{"compound": "intermediate in the aqueous cleavage of the Si-C bond of Si(OH)3-CH2Cl (a cluster model of a low-k film, as made or after a plasma) by F⁻", "system": "3 further explicit waters, etchant at 1 mol/L, associative path; at this point: adduct", "method": "B3LYP-D4/C-PCM", "Si–C(leaving group) distance [Å]": 1.911, "d(Si–F) of the new bond [Å]": 1.787, "angle between the newly formed bond and the leaving-group bond [deg]": 85}
{"compound": "gas-phase dissociation Me-amd⁻ → CH3NC(CH3)NCH2 + H⁻", "system": "parent molecule: the neutral radical of the N,N'-dimethylacetamidinato ligand", "method": "ωB97M-V//ωB97X-D3(BJ)", "remark": "not checked against measurements", "dissociation energy at 0 K [eV]": 2.65}
{"compound": "H/Si(100)-(2×1) at one H per dimer atom", "system": "(tert-butyl)phosphine adsorbed, 1.18 nm² cell", "method": "transition-state theory on ωB97M-V//r2SCAN+rVV10", "remark": "not checked against measurements", "log10 of the rate coefficient for molecular desorption in s⁻¹ at 150 °C": 12.3}
{"compound": "AlCl3 adsorbed on amorphous Si3N4 (F: 4.3 nm⁻², NH: 4.3 nm⁻²)", "system": "coverage 0.86 per nm², intact", "method": "ωB97M-V//r2SCAN+rVV10", "remark": "not checked against measurements; one small patch, and a learned potential made the glass; the surface is metastable, as it has a lower form", "adsorption energy referenced to half a gas-phase Al2Cl6 molecule [eV]": -1.08}
{"compound": "Au", "space_group": "Fm-3m, cubic", "system": "Si_Au at the (111) intrinsic stacking fault", "method": "r2SCAN (VASP)", "remark": "this method missed its lab check; a lower structure may be missing", "Δγ per 1% of sites (dilute random solution estimate) [mJ/m²]": -4.6}
{"compound": "aqueous-phase ligand exchange equilibrium [Ga(H2O)6]³⁺ + C3H3NS ⇄ [Ga(C3H3NS)(H2O)5]³⁺ + H2O", "system": "ligand, in any protonation state: thiazole", "method": "PBE0-D3(BJ)/SMD//B3LYP-D4 with 12 explicit outer waters", "remark": "the same calculation in ωB97M-V/SMD missed its lab check; the method's mean absolute error on like measurements is 2.2 log units", "log10 of the stability constant at 25 °C": 6.5}
{"compound": "gas-phase dissociative ionization e⁻ + NEtMe2 → CH3N(CH2)CH2CH3⁺ + H + 2 e⁻", "system": "parent molecule: ethyldimethylamine", "method": "B2GP-PLYP-D3(BJ)//ωB97X-D3(BJ)", "remark": "this method's mean absolute error is over its lab check's limit", "thermochemical threshold at 0 K [eV]": 9.16}
{"compound": "AlN(0001) surface terminated by NH2 on three quarters of the top Al and by NH3 on the remaining quarter", "system": "bis(cyclopentadienyl)ruthenium adsorbed, 1.00 nm² cell, gas at 10 Pa", "method": "transition-state theory on rev-vdW-DF2//r2SCAN+rVV10", "remark": "not checked against measurements; the polar slab has an unscreened field", "log10 of the equilibrium fractional coverage by the intact molecule at 250 °C, ignoring reactions": -8.6}
{"compound": "InP (F-43m) with 6.25% of the P atoms replaced by C (1.2×10²¹ cm⁻³)", "system": "periodic array of neutral dopants, at the undoped r2SCAN+rVV10 lattice, no spin-orbit coupling", "method": "TASK on r2SCAN geometries", "remark": "not checked against measurements", "penetration of the Fermi level into the valence band [eV]": 0.272, "energy difference between the conduction band edge and the Fermi level (Ec − EF) [eV]": 1.846}
{"compound": "first transition state in the aqueous cleavage of the Ge-F bond of [GeF4-F]⁻ by acid hydrolysis with H3O⁺", "system": "3 further explicit waters, etchant at 1 mol/L, associative path; at this point: Ge-O forms", "method": "ωB97M-V/SMD//B3LYP-D4", "remark": "a structure keeps a stray imaginary mode", "Wiberg bond order (WBO) of the germanium–fluorine bond to the leaving group": 0.62, "intrinsic atomic orbital partial charge on the central germanium atom [e]": 1.96, "IAO charge q(F) of the leaving atom [e]": -0.58, "bond order (Wiberg) of the nascent Ge–O bond": 0.03}
{"compound": "a-InGaZnO (In:Ga:Zn = 2:3:1)", "system": "O atom (of a hydroxyl; neighbours Ga at 2.01 Å (which has 5 O), Ga at 2.10 Å (5 O), Ga at 2.17 Å (5 O); H at 0.969 Å; 0.97 Å from the defect) at an O vacancy holding two H (charge +2; as one H on metal and a hydroxyl; the missing O was bonded to 1 In and 2 Ga; nearest metals Ga at 2.0 Å, In at 2.0 Å, Ga at 2.5 Å, Zn at 3.5 Å and Ga at 3.5 Å)", "method": "LAK on r2SCAN geometries", "remark": "such values missed their lab check; a learned potential made the glass", "¹⁷O NMR quadrupolar coupling parameter C_Q [MHz]": -6.37, "ηQ": 0.39}
{"compound": "bare alpha-Al2O3 (0001)", "system": "surface Al atom (bonded to 3 O, and to N of the adsorbate; 0.5 Å above the adsorbate-free surface's top heavy atom) beside intact adsorbed SiH2(NHtBu)2, coverage 0.73 per nm²", "method": "HSE06 ΔSCF on r2SCAN+rVV10 geometries", "remark": "its lab check passed, but had no case like this; partly dissociated, with a bond stretched by over 18%; a bond of the surface opens", "ΔEB(Al 2p3/2) relative to the substrate line [eV]": -0.24}